At the r2SCAN+rVV10 level, LuTe3 (lutetium tritelluride) (space group Cmcm, no. 63) shows a solar absorptivity of a planar surface of 42 %, a Q_LSP (−ε′/ε″) at 633 nm of 1.38 and a reflectivity at 633 nm of 65 %.
According to r²SCAN, Mg2RuGe (space group F-43m, no. 216) has a solar absorptivity of a planar surface of 44 %, a Q_LSP (−ε′/ε″) at 633 nm of 0.46, a reflectivity at 633 nm of 55 %, a luminous transmittance in daylight (10 nm film) of 42 %, a polarization-dependent reflectance difference (633 nm) of 0 points and a ratio of the two largest principal plasma energies (smaller/larger) of 1.
According to r²SCAN, BaInAl3 (space group I4mm, no. 107) has a solar absorptivity of a planar surface of 40 %, a Q_LSP (−ε′/ε″) at 250 nm of 1.32, a reflectivity at 250 nm of 66 %, a luminous transmittance in daylight (10 nm film) of 13 %, a polarization-dependent reflectance difference (250 nm) of 4 points and a ratio of the two largest principal plasma energies (smaller/larger) of 1.
According to r²SCAN, ThNi2Si2 (space group I4/mmm) has a solar absorptivity of a planar surface of 45 %, a Q_LSP (−ε′/ε″) at 633 nm of 0.06, a reflectivity at 633 nm of 51 %, a polarization-dependent reflectance difference (633 nm) of 16 points and a ratio of the two largest principal plasma energies (smaller/larger) of 1.
According to r2SCAN+rVV10, ThTe (thorium monotelluride) (space group Pm-3m, no. 221) has a solar absorptivity of a planar surface of 50 %, a Q_LSP (−ε′/ε″) at 633 nm of 0.00, a reflectivity at 633 nm of 42 %, a luminous transmittance in daylight (10 nm film) of 45 % and a polarization-dependent reflectance difference (633 nm) of 0 points.
At the r2SCAN+rVV10 level, Au3InSb2 (space group Cmcm, no. 63) shows a solar absorptivity of a planar surface of 24 %, a Q_LSP (−ε′/ε″) at 633 nm of 1.10, a reflectivity at 633 nm of 78 %, a luminous transmittance in daylight (10 nm film) of 21 %, a polarization-dependent reflectance difference (633 nm) of 2 points and an average interband ε2 from 800 to 2500 nm of 67.9.
At the r2SCAN+rVV10 level, BaBi3 (space group Pm-3m) shows a solar absorptivity of a planar surface of 25 % and a Q_LSP (−ε′/ε″) at 800 nm of 1.15.
According to r²SCAN, Li6Rh7Al16 (space group Fm-3m, no. 225) has a solar absorptivity of a planar surface of 40 %, a Q_LSP (−ε′/ε″) at 633 nm of 0.73, a reflectivity at 633 nm of 59 %, a luminous transmittance in daylight (10 nm film) of 51 %, a polarization-dependent reflectance difference (633 nm) of 0 points and a ratio of the two largest principal plasma energies (smaller/larger) of 1.
At the r²SCAN level, SrMgSn3 (space group I4mm, no. 107) shows a solar absorptivity of a planar surface of 39 %, a Q_LSP (−ε′/ε″) at 300 nm of 0.94, a reflectivity at 300 nm of 66 % and a luminous transmittance in daylight (10 nm film) of 20 %.
At the r²SCAN level, Sc2Au2Sn (space group P4/mbm, no. 127) shows a solar absorptivity of a planar surface of 38 %, a Q_LSP (−ε′/ε″) at 633 nm of 0.00, a reflectivity at 633 nm of 60 %, a luminous transmittance in daylight (10 nm film) of 18 %, a polarization-dependent reflectance difference (633 nm) of 2 points and a ratio of the two largest principal plasma energies (smaller/larger) of 0.45.
At the r²SCAN level, Na3TiPt2 (space group P4/mmm, no. 123) shows a solar absorptivity of a planar surface of 39 %, a Q_LSP (−ε′/ε″) at 633 nm of 0.47, a reflectivity at 633 nm of 55 %, a luminous transmittance in daylight (10 nm film) of 41 %, a polarization-dependent reflectance difference (633 nm) of 11 points and a ratio of the two largest principal plasma energies (smaller/larger) of 1.
At the r²SCAN level, Nb4Mo11 (space group I4/m) shows a solar absorptivity of a planar surface of 33 %, a Q_LSP (−ε′/ε″) at 633 nm of 0.06, a reflectivity at 633 nm of 59 %, a luminous transmittance in daylight (10 nm film) of 15 %, a polarization-dependent reflectance difference (633 nm) of 1 points and a ratio of the two largest principal plasma energies (smaller/larger) of 1.
According to r²SCAN, Lu2SnC MAX phase has a solar absorptivity of a planar surface of 47 %, a Q_LSP (−ε′/ε″) at 800 nm of 0.00, a reflectivity at 800 nm of 55 %, a luminous transmittance in daylight (10 nm film) of 36 %, a polarization-dependent reflectance difference (800 nm) of 17 points and a ratio of the two largest principal plasma energies (smaller/larger) of 1.
At the r²SCAN level, Au2InGa2 (space group P63/mmc, no. 194) shows a solar absorptivity of a planar surface of 27 %, a Q_LSP (−ε′/ε″) at 250 nm of 0.91, a reflectivity at 250 nm of 53 %, a luminous transmittance in daylight (10 nm film) of 12 % and a polarization-dependent reflectance difference (250 nm) of 15 points.
At the r²SCAN level, BaNbTe3 (space group P63/mmc, no. 194) shows a solar absorptivity of a planar surface of 61 %, a Q_LSP (−ε′/ε″) at 633 nm of 0.00, a reflectivity at 633 nm of 37 % and a luminous transmittance in daylight (10 nm film) of 56 %.
At the r2SCAN+rVV10 level, Hg3I (space group I4/mmm, no. 139) shows a solar absorptivity of a planar surface of 62 %, a Q_LSP (−ε′/ε″) at 633 nm of 0.00, a reflectivity at 633 nm of 44 %, a luminous transmittance in daylight (10 nm film) of 28 %, a polarization-dependent reflectance difference (633 nm) of 0 points and a ratio of the two largest principal plasma energies (smaller/larger) of 1.